DFT results

PBE+D3(BJ) run on monoclinic Hf₃ZrSe₇Te in Cm, nanosheet, 2 ML finished: avg. NN distance rNN = 2.680 angstrom, thickness between the outermost atoms = 9.709 angstrom, average interlayer distance d = 6.197 angstrom
PBE run on hexagonal YAuZn₄ in P6/mmm, (112̄0) surface, film 8.8 angstroms in thickness finished: avg. NN distance rNN = 2.700 angstrom, slab thickness between the outermost nuclei = 6.854 angstrom, smallest interatomic separation = 2.533 angstrom
PBE run on Fe2O3 in R-3c, (0001) surface, 8.9 Å film finished: avg. NN distance rNN = 1.888 angstrom, slab thickness between the outermost nuclei = 7.896 angstrom
PBEsol run on Co2SbAsSe2 in P21, (001) surface, 17.4 Å film finished: avg. NN distance rNN = 2.350 angstrom, slab thickness between the outermost nuclei = 16.12 angstrom, smallest interatomic separation = 2.249 angstrom
PBEsol run on hexagonal MnSe in P6₃/mmc, (101̄0) surface, film 6.5 angstroms in thickness (remark: not the ground state) finished: avg. NN distance rNN = 2.572 angstrom, slab thickness between the outermost nuclei = 5.411 angstrom, smallest interatomic separation = 2.571 angstrom
PBE run on ferroelectric LiNbO3 in R3c, (11-20) surface, 10.4 Å film finished: avg. NN distance rNN = 1.884 angstrom, slab thickness between the outermost nuclei = 9.798 angstrom, smallest interatomic separation = 1.778 angstrom
PBEsol run on orthorhombic Cd₂ZnTe₃ in Imm2, (010) surface, film 20.2 angstroms in thickness finished: avg. NN distance rNN = 2.686 angstrom, slab thickness between the outermost nuclei = 18.23 angstrom, smallest interatomic separation = 2.606 angstrom
r2SCAN run on tetragonal TiZrCN in P4/mmm, (110) surface, film 6.7 angstroms in thickness finished: avg. NN distance rNN = 2.157 angstrom, slab thickness between the outermost nuclei = 4.631 angstrom, smallest interatomic separation = 2.033 angstrom